First-principles data

Q: What does HSE06 give for an N vacancy near the interface of Si3N4 on the polar faces of Al0.25Ga0.75N (2.3 Å into the amorphous Si3N4 from interface 2, the N face, (000-1), of Al0.25Ga0.75N against Si3N4, at a site bonded to 3 Si) (remark: one site in one model; one charge is only metastable; the defect moves or rebonds away from this site; not converged with the cell's size; this method missed its lab check)?
A: The Et − Ev (-1/-2), Al0.25Ga0.75N is 5.51 eV, the trap depth below the Al0.25Ga0.75N conduction band edge, -1/-2 transition is -1.79 eV, the Fermi level above the amorphous Si3N4 VBM at which charge states -1 and -2 have equal formation energy is 4.92 eV, the depth of the (-1/-2) defect level below the conduction band edge of amorphous Si3N4 is -0.48 eV, the Et − Ev (-1/-3), Al0.25Ga0.75N is 4.78 eV and the trap depth below the Al0.25Ga0.75N conduction band edge, -1/-3 transition is -1.06 eV.

Task: estimate the PBEsol + defect scattering theory result for an iridium dopant on a silicon site (Ir_Si) in molybdenum disilicide (I4/mmm, #139) (remark: not checked against measurements; only the initial slope, as a whole at.% may add far less).
Answer: Δρ0,avg/c in the dilute limit 346 μΩ cm per at.%

Task: estimate the HSE06 result for C on Si's site near the interface of nitrided SiO2 on the polar faces of 4H-SiC (5.8 Å into the 4H-SiC from interface 1, the Si face, (0001), of 4H-SiC against nitrided SiO2, at a site bonded to 4 C, Fermi level at the VBM of 4H-SiC, against graphite and Si) (remark: one site in one model; not checked against measurements).
Answer: formation energy (q = +2) 4.05 eV, formation energy (q = +1) 3.68 eV, formation energy (q = 0) 3.58 eV, formation energy (q = -1) 7.06 eV and formation energy (q = -2) 10.38 eV

Task: estimate the HSE06 result for an Al atom (bonded to 4 O at 1.74 to 1.76 Å; 4.3 Å into the amorphous Al2O3 from the interface) in a stack of amorphous Al2O3 on amorphous In3GaZn2O8 (remark: one small model of the interface).
Answer: ground-state IAO charge of Al 1.36 e

Task: estimate the PBE0-D3(BJ)//ωB97X-D3(BJ) result for the gas-phase dissociative ionization e⁻ + MoBr(CO)2 → Mo(CO)2 + Br⁺ + 2 e⁻ (remark: not checked against measurements; a ground state's spin is unsure).
Answer: thermochemical reaction threshold ΔE(0 K) 15.49 eV

Q: What does transition-state theory on HSE06-D3(BJ)//r²SCAN+rVV10 give for the etch step (*Si)3Si• + HBr(g) → (*Si)3SiBr + H(g) (the dangling bond taking Br from HBr) on Si(111):F with one F per top Si (A = 1.15 nm² per surface cell) (remark: this method missed its lab check on barriers; semilocal DFT tends to lower or remove radicals' barriers)?
A: The lg(r/s⁻¹) per free surface site at 25 °C, starting from the gas at a pressure of 1 Torr is -0.9, the lg(r/s⁻¹) per free surface site at 250 °C, starting from the gas at a pressure of 1 Torr is 1.3, the lg(r/s⁻¹) per free surface site at 600 °C, starting from the gas at a pressure of 1 Torr is 2.6, the base-10 logarithm of the forward rate constant in s⁻¹ at 25 °C, with the adsorbed state as the initial state is 3.5, the base-10 logarithm of the forward rate constant in s⁻¹ at 250 °C, with the adsorbed state as the initial state is 7.7 and the base-10 logarithm of the forward rate constant in s⁻¹ at 600 °C, with the adsorbed state as the initial state is 10.0.

Q: What does r²SCAN+rVV10 give for a magnesium dopant on a boron site (Mg_B) in h-boron nitride (P6_3/mmc, #194)?
A: The Q_Bader(Mg), q = +1 is 1.72 e, the Q_Bader(Mg), q = 0 is 1.71 e and the Q_Bader(Mg), q = -1 is 1.70 e.

Q: What does PBEsol give for niobium trialuminide (I4/mmm, #139) (D022 structure, in tension along [110], other stresses relaxed) (remark: not checked against measurements)?
A: The engineering tensile strain at peak stress is 20 %.

Q: What does optB88-vdW//r²SCAN+rVV10 give for MoF6 adsorbed on a full inhibitor layer of ethanol (bound by EtOH → C2H5O* + ½ H2; 6.7 per nm²) on clean TiN (100) facet (slab cell with a surface area of 1.78 nm²) (remark: not checked against measurements; it binds more strongly between the inhibitors; its electronic state is in doubt; the adsorbed precursor is ionized, so this holds only at about one per cell)?
A: The molecular adsorption energy (negative if bound) is -1.52 eV.

Q: What does transition-state theory on optB88-vdW//r²SCAN+rVV10 (no better than guessing on published processes) give for the initial uptake of MoO2Cl2 with no inhibitor on bare Mo(110) versus hydroxylated monoclinic HfO2(-111), with 2.3 terminal OH and 2.3 bridging OH per nm² (precursor pressure of 10 Pa) (remark: r2SCAN+rVV10 missed its lab check on sticking probabilities; first steps on ideal surfaces, not a film's selectivity; this approach missed its lab check on selectivity; uptake on Mo(110) may be too high)?
A: The log10 of the uptake rate on Mo(110) over that on crystalline HfO2 (250 °C) is 0.0, the log10 of the uptake rate on Mo(110) over that on crystalline HfO2 (400 °C) is 0.0 and the log10 of the uptake rate on Mo(110) over that on crystalline HfO2 (550 °C) is 0.0.

Task: estimate the rev-vdW-DF2 result for Ru(CH2CHCHCH2)* + O* → Ru(CH2CHCHCH)* + OH* on Ru(10-15) (remark: this method missed its lab check).
Answer: transition-state energy relative to the separately adsorbed reactants 1.88 eV

Q: What does a mean-field microkinetic model on rev-vdW-DF2 (worse than guessing on published processes) give for thermal ALD of RuAl on Al-terminated RuAl(100) from Ru(acac)3, then Al(CH3CH(CH2)CH3)3 (doses: 10 Pa for 2 s then 100 Pa for 10 s, with 5 s purges, acac: acetylacetonate) (remark: this model missed its lab check; the model has no sink for the precursor's carbon, so any that stays limits growth; saturation is unsure, as dense layers rebuild the surface; the cycles deposit an excess of the co-reactant's metal, off the film's composition, with solid Al2O3 favoured; the co-reactant alone keeps depositing its own metal)?
A: The net Al growth per cycle at 200 °C is 1100 atoms/nm², the net Ru growth per cycle at 200 °C is 1.4 atoms/nm², the net Al growth per cycle at 300 °C is 360000 atoms/nm² and the net Ru growth per cycle at 300 °C is 1.9 atoms/nm².

Task: estimate the PBEsol result for diffusion of the Ni vacancy along the coincidence interface of NiAl(110) with Ru(0001) (near-coincidence match 8:15, rotated through 30°, Ru layer strained in plane by -0.2% and -2.2%) (remark: the same calculation in r2SCAN missed its lab check; an idealized interface; may depend on the cell's width).
Answer: migration activation energy Ea,m parallel to [1-10] 1.58 eV, lowest-direction migration energy relative to bulk -1.06 eV and migration barrier in the easiest direction minus the bulk's, plus the segregation energy -1.40 eV

Task: estimate the r²SCAN+rVV10 result for the 4-cation-layer free-standing (0001) slab of hexagonal wurtzite AlN (P63mc) (bare, faces named by its polarization as cut) (remark: not checked against measurements; the film left that phase as it relaxed, and what it became depends on the search).
Answer: average Bader charge per cation in cation layer 1 from the P+ surface 2.41 e, average Bader charge per cation in cation layer 2 from the P+ surface 2.44 e, average Bader charge per cation in cation layer 3 from the P+ surface 2.44 e and average Bader charge per cation in cation layer 4 from the P+ surface 2.41 e

Task: estimate the transition-state theory on optB88-vdW//r²SCAN+rVV10 result for the reaction Mo(CO)6 → Mo(CO)5* + CO* at a full inhibitor layer of benzenethiol (bound by PhSH → C6H5* + S* + ½ H2; 2.0 per nm²), less one molecule per cell, on W (110), bare (1.48 nm² supercell, gas pressure 10 Pa) (remark: not checked against measurements; an upper limit; with estimated vibrations).
Answer: log10 γ (γ = reaction probability per collision) at 250 °C 0.0

Q: What does PBEsol on r²SCAN geometries give for Ti on Al's site at the antiphase boundary on (110) in AlAs (F-43m) (after sliding sideways from the ideal structure, charge +1) (remark: not checked against measurements)?
A: The ΔE_seg (site adjacent to the fault plane, nearest position, negative = segregation favored) is 0.444 eV and the E_seg at the most stable site near the fault, negative for binding is -0.088 eV.

Task: estimate the ωB97M-V//ωB97X-D3(BJ) result for the gas-phase dissociation BMe(NH2)⁺ → BMe⁺ + NH2 (remark: not checked against measurements).
Answer: ΔE of dissociation at 0 K 7.36 eV

Task: estimate the G₀W₀@r²SCAN + r²SCAN relaxation energies result for the boron interstitial (B_i) in silicon carbodiimide nitride (Aea2, #41) (remark: a lower state may be missing; an unsure finite-size correction; the host's gap may be too narrow; not converged with the cell's size; not checked against measurements).
Answer: (3+/+) thermodynamic transition level above the valence band edge 1.32 eV

Q: What does harmonic transition-state theory on rev-vdW-DF2 give for AlHF(ads) → AlF(ads) + H(ads) on the Rh(111) surface (remark: this method missed its lab check on barriers; a bond is so stretched that an adsorbate may be little more than its pieces)?
A: The log10 of the forward rate constant in s⁻¹ at 200 °C is 13.0, the log10 of the forward rate constant in s⁻¹ at 300 °C is 13.1 and the log10 of the forward rate constant in s⁻¹ at 400 °C is 13.1.

Task: estimate the r²SCAN+rVV10 result for BBr3 adsorbed on α-cristobalite SiO2(101) with 4.9 single silanols per nm² (coverage 0.61 per nm², intact).
Answer: surface preparation energy (distortion to the adsorption geometry) 0.48 eV, adsorbate preparation energy 1.02 eV, interaction energy between the deformed adsorbate and the deformed surface -2.30 eV, ΔEc,nl on adsorption (nonlocal dispersion term) -0.30 eV, ΔZPE_ads 0.02 eV and highest adsorbate harmonic frequency 808 cm-1

Q: What does r2SCAN give for an O atom (bonded to 3 In and 1 Ga at 1.87 to 2.20 Å) in amorphous In-Ga-Zn oxide (In:Ga:Zn = 3:1:1) (defect-free, quenched sample 2) (remark: such values missed their lab check; a learned potential made the glass)?
A: The ¹⁷O C_Q is 2.54 MHz and the EFG asymmetry parameter η is 0.39.

Q: What does transition-state theory on CCSD(T)//PBE0-D3(BJ) give for the gas-phase reaction AsH2(vinyl) → AsH + C2H4 (remark: not checked against measurements; the products need a change of spin)?
A: The log10 of the high-pressure-limit rate constant in s⁻¹ at 200 °C is -5.5, the log10 of the high-pressure-limit rate constant in s⁻¹ at 300 °C is -2.1 and the log10 of the high-pressure-limit rate constant in s⁻¹ at 400 °C is 0.2.

Q: What does r2SCAN give for an O atom (bonded to 3 In and 1 Ga; to 4 In and 1 Ga without the defect; 2.62 Å from the defect) at an O vacancy holding one H (charge +1; as H on metal; the missing O was bonded to 4 In; nearest metals In at 2.2 Å, In at 2.3 Å, In at 2.4 Å, In at 2.5 Å and In at 3.7 Å) in amorphous InGaO_x (In/Ga = 1/1) (remark: not checked against measurements; a learned potential made the glass; without the cell's charged background, about 0.2 eV higher per unit of positive charge; with the core hole its sign may differ)?
A: The initial-state O 1s core-level shift (CLS) from the mean O binding energy in the defect-free film is -0.31 eV and the initial-state O 1s core-level binding energy shift relative to the same atom in the defect-free structure is 0.02 eV.

Q: What does RPBE//rev-vdW-DF2 give for the reaction Ni(acac)2(g) + Si2H6(g) → NiSi2(s) + 2 CH3C(O)CHCCH2(g) + 2 H2(g) + 2 H2O(g) (acac: acetylacetonate) (remark: this method missed its lab check, putting depositions too far uphill)?
A: The electronic energy change of the reaction, ΔE is 1.59 eV, the reaction Gibbs energy at 200 °C with all gaseous species at partial pressures of 1 bar is -1.50 eV, the reaction Gibbs energy at 300 °C with all gaseous species at partial pressures of 1 bar is -2.10 eV and the reaction Gibbs energy at 400 °C with all gaseous species at partial pressures of 1 bar is -2.70 eV.

Task: estimate the r2SCAN result for an extra In atom in ordinary-density amorphous SiO2 built by bond switching (charge 0 e, most stable site in each amorphous cell, cell-averaged) (remark: the glass is a bond-switching model).
Answer: q_Bader(In) 0.17 e and total spin moment of the cell 1 Bohr magnetons

Q: What does PBE0-D3(BJ)/SMD//B3LYP-D4 with no outer waters and a literature proton hydration energy give for the acid dissociation C6H6N3⁺ ⇌ C6H5N3 + H⁺ in water (ligand, in any protonation state: benzotriazole) (remark: the same calculation in ωB97M-V/SMD missed its lab check; the method's mean absolute error on like measurements is 3.8 log units)?
A: The pKa value at 25 °C is -0.8.

Q: What does B2GP-PLYP-D3(BJ)//ωB97X-D3(BJ) give for the gas-phase dissociative ionization e⁻ + Nb(NEt2) → Nb + NEt2⁺ (rearranged) + 2 e⁻ (remark: not checked against measurements)?
A: The thermochemical reaction threshold ΔE(0 K) is 8.62 eV.

Task: estimate the ωB97M-V//PBE0-D3(BJ) result for the gas-phase reaction Ge(thd)2 → Ge(thd) + thd (thd: 2,2,6,6-tetramethyl-3,5-heptanedionato) (remark: not checked against measurements).
Answer: bond dissociation enthalpy at 298 K 369.7 kJ/mol, ΔGr at 298 K and 1 bar 303 kJ/mol, ΔGr at 500 K and 1 bar 255 kJ/mol and ΔGr at 700 K and 1 bar 207 kJ/mol

Q: What does TASK on r²SCAN geometries give for Sn-substituted 4H-SiC (P63mc, 2.08% of Si atoms replaced, dopant density 1.0×10²¹ cm⁻³) (neutral dopant in a periodic supercell, hexagonal site with 4 C neighbors, undoped r2SCAN lattice parameters, 3m site symmetry, without SOC) (remark: the same calculation in HSE06 missed its lab check; another form is close in energy, and other methods may prefer it)?
A: The computed bandgap shift upon doping, measured between the host-like band edges is 0.010 eV.

Q: What does scalar-relativistic CCSD(T) give for an isolated pair of neutral C and Mg atoms (lowest electronic state found, spin-unrestricted) (remark: unlike r2SCAN's)?
A: The 2M_S at R = 1.1 Å is 0.00.

Task: estimate the one-shot HSE06 on r²SCAN+rVV10 orbitals and geometries result for a free-standing α-Al2O3(0001) slab (corundum, R-3c) with 6 cation layers (indexing cell: 4.8 × 4.8 × 13.0 Å, adsorbates: none) (remark: this method missed its lab check; the k-mesh can miss a band edge).
Answer: bulk-referenced ionization potential (average of the two surfaces) 7.61 eV

Task: estimate the ωB97M-V//ωB97X-D3(BJ) result for the gas-phase dissociative electron attachment e⁻ + TiH(NHMe)3 → TiH(NHMe)2⁻ + NHMe (remark: not checked against measurements).
Answer: thermochemical reaction threshold ΔE(0 K) 3.26 eV